Simulation summary

We ran RPBE//rev-vdW-DF2 on NH2NH adsorbed on F-precovered Ir(111) with 11.6 F atoms per nm² (1.03 nm² of surface per periodic cell) (remark: the same calculation in rev-vdW-DF2 missed its lab check on clean surfaces) and found that its formation energy (against NH3(g) and H2(g)) is 0.00 eV and its change in adsorption energy from the clean surface (positive if weaker) is -1.41 eV.
When a shorted capacitor of polar (Pca21) Hf0.5Zr0.5O2 (001) between Cu(111) electrodes (8 cation planes thick, ordered alloy, fcc Cu strained to fit the film, abrupt single-domain model, polarization counted from cubic fluorite) is calculated with LDA on r2SCAN+rVV10 geometries (remark: the same calculation in r2SCAN+rVV10 missed its lab check; includes any change in the interface's bonding), the change in the electron barrier on polarization switching (pointing away from the electrode minus toward it) is -0.40 eV.
When the EI fragmentation Sb(NH2)2 + e⁻ → [NH2]⁺ + Sb(NH2) + 2e⁻ (gas phase) is calculated with B2GP-PLYP-D3(BJ)//ωB97X-D3(BJ) (remark: not checked against measurements; a ground state's spin is unsure), the thermochemical threshold energy at 0 K is 13.65 eV.
When rutile-type TiO2 with 2 substitutional Sc on the Ti sublattice and 1 vacancy on the O sublattice per 8-formula-unit cell (epitaxial (110) film at +2% biaxial strain, lowest in energy of the configurations tested, Imm2, referred to ideal rutile axes, a ≤ b) is calculated with PBEsol on r2SCAN+rVV10 geometries (remark: this method missed its lab check; for one orientation of the dopants), the optical permittivity along a is 5.95, the optical permittivity along b is 5.95 and the optical permittivity along c is 6.60.
When interstitial Ti in β-MoSi2 (P6222) is calculated with DD-RSH-CAM (remark: a lower state may be missing; a further charge may be stable; a charge may not be stable; this method missed its lab check), the highest stable charge is 2 e and the lowest stable charge is 0.00 e.
We ran r2SCAN ΔSCF on r2SCAN+rVV10 geometries on an N atom (in C2H6N; bonded to 2 C, and to 2 Rh of the surface) of the adsorbed product of the step Hf(NMe2)4 → Hf(NMe2)3* + NMe2* on bare Rh(111) (coverage 1.01 per nm²) (remark: not checked against measurements; the product may have lower forms) and found that its core-level N 1s binding-energy shift (relative to N bonded to 2 C and Hf in gaseous Hf(NMe2)4, after adding the adsorbate-free surface's work function) is 0.60 eV, its initial-state part of the N 1s shift (relative to N bonded to 2 C and Hf in gaseous Hf(NMe2)4, after adding the adsorbate-free surface's work function) is 3.51 eV and its final-state (screening) part of the N 1s shift (relative to N bonded to 2 C and Hf in gaseous Hf(NMe2)4, after adding the adsorbate-free surface's work function) is -2.91 eV.
When gaseous Rh(PH3)⁻ (triplet, anion of: (phosphine)rhodium) is calculated with ωB97X-D3(BJ) (remark: a ground state's spin is unsure; more diffuse functions might bind the anion more), the Hirshfeld charge on the Rh atom is -0.78 e, the Hirshfeld charge on the phosphine ligand is -0.22 e, the Hirshfeld spin population on the Rh atom is 1.95 and the Hirshfeld spin population on the phosphine ligand is 0.05.
When a Zn atom (bonded to 4 O; to 5 O without the defect; 3.20 Å from the defect) at interstitial H (charge -1; as H on metal; nearest metals Ga at 1.6 Å, Ga at 1.9 Å, Ga at 2.6 Å, Zn at 2.7 Å and Zn at 3.2 Å) in amorphous Ga-Zn-O with Ga:Zn = 2:1 is calculated with r2SCAN meta-GGA (remark: such values missed their lab check; a learned potential made the glass; usually not the lowest form at this charge), the quadrupole coupling C_Q of ⁶⁷Zn is -20.2 MHz and the field-gradient asymmetry η is 0.36.
We ran r2SCAN-D4//ωB97X-D3(BJ) on the splitting of LuS(g) into atomic lutetium and atomic sulfur (remark: not checked against measurements; includes a large, rough spin-orbit shift; an atom's spin-orbit lowering may be too small) and found that its bond dissociation energy at 0 K is 5.45 eV.
We ran transition-state theory on HSE06-D3(BJ)//r2SCAN+rVV10 on the reaction SiH2Cl* → SiHCl* + H* (decomposition of an adsorbed fragment; the group's H moves to a surface Si atom that is three or more bonds from its site, and its Si atom bonds to a surface Si atom that is two bonds from its site) at the two atoms of one dimer (Si-SiH2Cl and Si-Cl) on otherwise clean Si (001)-2×1 surface with −1.5% in-plane lattice strain (cell cross-section 2.29 nm² parallel to the surface) (remark: r2SCAN+rVV10 missed its lab check on barriers; a lower path may exist) and found that its log10 of the rate constant of crossing the barrier in s⁻¹ (400 °C) is 0.4, its log10 of the rate constant of crossing the barrier in s⁻¹ (600 °C) is 3.1, its log10 of the rate constant of crossing the barrier in s⁻¹ (800 °C) is 4.9 and its log10 of the rate constant of crossing the barrier in s⁻¹ (1000 °C) is 6.0.
When adsorbed Al(Me-amd)I2 on CoAl(110) with Al/Co termination (Me-amd: N,N'-dimethylacetamidinate) is calculated with detailed balance with unit sticking on rev-vdW-DF2 (remark: this method missed its lab check on binding energies; an adsorbate has partly split), the log10 of the desorption rate constant in s⁻¹ (200 °C) is -18.2, the log10 of the desorption rate constant in s⁻¹ (300 °C) is -11.9 and the log10 of the desorption rate constant in s⁻¹ (400 °C) is -7.4.
We ran DD-RSH-CAM on Hf replacing Sc in monoclinic Al7N8Sc (Cm) (ordered alloy) (remark: a lower state may be missing; a further charge may be stable; this method missed its lab check) and found that its highest stable charge is 1 e.
We ran ωB97X-D3(BJ) on gaseous Mo(CO)⁺ (sextet, cation of: carbonylmolybdenum) and found that its Mo-C distance is 2.191 Å.
We ran r2SCAN+rVV10 on the reaction O-H* + RuO4 → O-RuO3(OH)* at a full inhibitor layer of butyl(dimethylamino)dimethylsilane (bound by SiMe2(nBu)(NMe2) + H* → SiC6H15* + C2H7N; 2.1 per nm²) on amorphous SiO2 film surface with an areal OH density of 4.1/nm² (cell footprint 1.45 nm²) (remark: one patch of a glass that a learned potential made; the slab has a lower form) and found that its reacting H-O distance at the transition state (shorter of two) is 1.07 Å, its reacting H-O distance at the transition state (longer of two) is 1.43 Å and its reacting Ru-O distance at the transition state is 2.33 Å.
When RP-structured Sr4Hf3O10 (unstressed P21/c structure) is calculated with r2SCAN+rVV10 (remark: not checked against measurements; the Ruddlesden-Popper cell can't hold tilts that may lower it), the mean bond length of Sr is 2.655 Å, the shortest bond of Sr is 2.428 Å, the effective coordination number of Sr is 7.4, the largest displacement of Sr from its ideal site is 0.16 Å, the mean bond length of Hf is 2.076 Å and the shortest bond of Hf is 2.063 Å.
When O2 dissociation (O2* → 2 O*) on Ru(0001) with 1.9 preadsorbed Cp ligands per nm² (1.59 nm² of surface per periodic cell) is calculated with optB88-vdW//rev-vdW-DF2 (remark: the same calculation in rev-vdW-DF2 missed its lab check on clean surfaces' barriers; any barrier to entering the layer is left out; the saddle is mainly another motion than the bond's breaking), the energy of the transition state relative to the gas-phase reactant is -2.27 eV.
We ran B2GP-PLYP-D3(BJ)//ωB97X-D3(BJ) on gaseous MgH(NEtMe) (name: (ethylmethylamido)hydridomagnesium) (remark: not checked against measurements) and found that its vertical ionization energy is 7.44 eV, its adiabatic ionization energy is 7.17 eV, its adiabatic electron affinity is 0.15 eV and its anion vertical detachment energy is 0.83 eV.
When a neutral Ne atom interacting with a neutral Ag atom in vacuum (most stable electronic state found, plus sign indicates excess positive charge on the Ag side) is calculated with scalar-relativistic r2SCAN, the dipole moment (1.8 Å apart) is -2.43 D, the dipole moment (2 Å apart) is -1.91 D, the dipole moment (2.2 Å apart) is -1.46 D, the dipole moment (2.4 Å apart) is -1.08 D, the dipole moment (2.6 Å apart) is -0.79 D and the dipole moment (2.8 Å apart) is -0.56 D.
We ran r2SCAN meta-GGA on an O atom (bonded to 1 In, 1 Ga and 1 Zn; 3.23 Å from the defect) at interstitial H (charge +1; as a hydroxyl; nearest metals Ga at 2.5 Å, Zn at 2.5 Å, Zn at 2.7 Å, Ga at 2.8 Å and Ga at 3.0 Å) in amorphous InGaZnO4 (remark: not checked against measurements; a learned potential made the glass; includes a lasting rearrangement of the glass; without the cell's charged background, about 0.2 eV higher per unit of positive charge; with the core hole its sign may differ) and found that its initial-state O 1s binding-energy shift (relative to its element's mean in the defect-free film) is -0.29 eV and its initial-state O 1s binding-energy shift (relative to the same atom without the defect) is -0.01 eV.
We ran HSE06 (partly with r2SCAN force constants) + T-matrix and Boltzmann transport on H in an interstitial position in magnesium oxide (charge state -1, free-carrier scattering neglected, defect concentration 1 × 10²⁰ cm⁻³) (remark: the same calculation in r2SCAN missed its lab check on dopants that give free carriers; the defect's scattering is probably a little low) and found that its lattice thermal conductivity at 200 K is 59.0 W/(m K), its lattice thermal conductivity at 400 K is 31.8 W/(m K) and its lattice thermal conductivity at 600 K is 21.1 W/(m K).
When the gas-phase electron-impact dissociative ionization e + MoO2ClBr → MoOClBr⁺ + O + 2e is calculated with r2SCAN-D4//ωB97X-D3(BJ) (remark: not checked against measurements), the thermochemical threshold energy at 0 K is 15.23 eV.
When CH3N adsorbed on W(110) is calculated with RPBE//rev-vdW-DF2 (remark: the same calculation in rev-vdW-DF2 missed its lab check), the formation energy (against CH4(g), NH3(g) and H2(g)) is -0.03 eV.
When an O-vacancy defect near the Hf0.5Zr0.5O2(100) (orthorhombic)/SiO2 (amorphous) interface (distance from interface 2 into o-Hf0.5Zr0.5O2: 0.4 Å, site bonded to 1 hafnium and 1 zirconium atoms) is calculated with HISS (remark: one site in one model; the same calculation in HSE06 missed its lab check), the transition level above valence band of orthorhombic Hf0.5Zr0.5O2 (+2/0) is 5.24 eV.
We ran r2SCAN + Boltzmann transport with a constant mean free path on L21 AlHfNi2 (structure optimized with r2SCAN) (remark: not checked against measurements) and found that its transverse orbital magnetoresistance Δρ/ρ (averaged over three axes, with field times mean free path at 100 T nm) is 1.2 %, its transverse orbital magnetoresistance Δρ/ρ (averaged over three axes, with field times mean free path at 1000 T nm) is 38 %, its longitudinal orbital magnetoresistance Δρ/ρ (averaged over three axes, with field times mean free path at 100 T nm) is 0.67 % and its longitudinal orbital magnetoresistance Δρ/ρ (averaged over three axes, with field times mean free path at 1000 T nm) is 10 %.
We ran LAK on r2SCAN geometries on an O atom (neighbours Ga at 1.83 Å (which has 3 O), Ga at 1.88 Å (5 O), Ga at 1.98 Å (5 O); 2.91 Å from the defect) at an O vacancy (charge +1; the missing O was bonded to 3 Ga; nearest metals Ga at 1.9 Å, Ga at 2.2 Å, Ga at 2.6 Å, Ga at 2.7 Å and Ga at 2.9 Å) in amorphous Ga2O3 (remark: not checked against measurements; a learned potential made the glass; this form is never the stable one in HSE06) and found that its isotropic ¹⁷O hyperfine coupling is -41.0 MHz, its principal ¹⁷O hyperfine value (smallest in size) is -28.3 MHz, its principal ¹⁷O hyperfine value (middle in size) is -29.0 MHz and its principal ¹⁷O hyperfine value (largest in size) is -65.7 MHz.
When the gas-phase dissociative electron attachment e⁻ + ZnEtI → ZnEt + I⁻ is calculated with ωB97M-V//ωB97X-D3(BJ) (remark: not checked against measurements), the thermochemical threshold energy at 0 K is 0.46 eV.
We ran rev-vdW-DF2 on the band of the symmetric Si-C stretch of CH3 bonded to Si (one mode per cell) at the reacting site after the step Ge-H* + SiMe3(NMe2) → Ge-SiMe3* + HNMe2 on hydrogen-terminated germanium (100)-(2×1) with one hydrogen atom at each end of every dimer (cell covering 1.3 square nanometres) (remark: not checked against measurements; the product may have lower forms) and found that its infrared intensity (per cell, field normal to the surface) is 6.4 km/mol.
We ran HSE06 hybrid DFT on Ta on Ga's site in GaAl7N8 (Cm) (an ordered alloy) and found that its distance from the Ta atom to its nearest neighbour, N (charge +2) is 1.93 Å, its displacement of the Ta atom from the lattice site (charge +2) is 0.05 Å, its distance from the Ta atom to its nearest neighbour, N (charge +1) is 1.96 Å, its displacement of the Ta atom from the lattice site (charge +1) is 0.17 Å, its distance from the Ta atom to its nearest neighbour, N (charge 0) is 2.04 Å and its displacement of the Ta atom from the lattice site (charge 0) is 0.30 Å.
We ran r2SCAN meta-GGA on a C dangling bond (backed by three Si) with added NH2 near the interface of SiO2 on the polar faces of 4H-SiC (d = 0.9 Å into 4H-SiC, interface 2: SiO2/C-face 4H-SiC(000-1)) (remark: one site in one model; the site was built around H, so may be tight; a lower structure may be missing; not checked against measurements) and found that its binding energy (positive if bound) relative to a free NH2 radical (charge 0 before and after) is 2.74 eV, its binding energy (positive if bound) relative to a free NH2 radical (Fermi level at the VBM of 4H-SiC) is 3.06 eV, its binding energy (positive if bound) relative to a free NH2 radical (Fermi level at mid-gap of 4H-SiC) is 2.74 eV and its binding energy (positive if bound) relative to a free NH2 radical (Fermi level at the CBM of 4H-SiC) is 1.59 eV.
We ran ωB97M-V/C-PCM//B3LYP-D4 on the aqueous cleavage of the Si-N bond of SiH2(NH2)-NHSiH3 (a cluster model of hydrogen-rich nitride or polysilazane) by HF2⁻ (3 further explicit waters, etchant at 1 mol/L, associative path) (remark: this method missed its lab check; the change with temperature is unreliable; probably overstates the barrier, as another protonated group would leave first; ωB97M-V's Si-N barriers are far below those from measured etch rates) and found that its log10 of the Eyring rate per bond in s⁻¹ (80 °C, 1 mol/L of etchant) is 3.8.
We ran rev-vdW-DF2//r2SCAN+rVV10 on atomic N adsorbed on chlorinated rutile TiO2(110), with 2.6 terminal Cl and 2.6 bridging Cl per nm² (at an adsorbate coverage of 0.87 per square nanometre) (remark: not checked against measurements; depends on the slab's thickness; at best metastable, as a reacted form is lower in r2SCAN+rVV10; a bond of the surface opens) and found that its adsorption energy (negative if bound) is -1.86 eV and its adsorption energy (against half a free N2 molecule) is 3.30 eV.
When a Si dangling bond (backed by one Ge, one O and one Si) near the interface of HfO2/SiO2 on Si0.75Ge0.25(001) strained to Si (0.6 Å into the Si0.75Ge0.25 from interface 1, the upper (001) face of Si0.75Ge0.25 against SiO2, total charge +1, reaction: Si-H + H on an anion → bare Si + H2) is calculated with HISS (remark: one path at one site in one model; the reactants have a lower arrangement; the same calculation in HSE06 missed its lab check), the energy of the initial state relative to the neutral dangling bond alone, H2 in the gas and a hole at the valence edge of Si0.75Ge0.25 is -0.37 eV.